DFT results

## (101̄0) hcp Sr surface (P6₃/mmc), 7.2 Å thick film
r2SCAN results
surface formation energy: 0.38 J/m^2

## (0 1 0) LiAuTe₄ surface (P2/c), 4.4 Å thick film
PBE results
remark: doubtful: it includes the strain energy of another functional's geometry
surface formation energy: 0.13 J/m^2

## InGa2Al2Sb5 (R3m), (11-20) surface, 4.5 Å film
PBE+D3 results
remark: doubtful: it includes the strain energy of another functional's geometry
surface formation energy: 0.54 J/m^2

## InGaSe2 (P4/mmm), (110) surface, 11.3 Å film
PET-MAD-S 1.6 (machine-learned potential) results
surface formation energy: 0.26 J/m^2

## (0 1 0) Al₂Ga₂InAs₅ surface (Cm), 6.2 Å thick film
PBE results
surface formation energy: 0.62 J/m^2

## (0 0 1) tetragonal GeO₂ surface, 4.3 Å thick film
revTPSS results
remark: doubtful: it includes the strain energy of another functional's geometry
surface formation energy: 2.31 J/m^2

## (0 0 1) rocksalt NbC surface (Fm3̄m), 8.9 Å thick film
r2SCAN results
surface formation energy: 1.52 J/m^2
expt.: NbC (Fm-3m): mean surface energy = 2.35 J/m²

## (0 1 0) PdIrSi₂ surface (Pmn2₁), 10.8 Å thick film
PBEsol results
surface formation energy: 2.43 J/m^2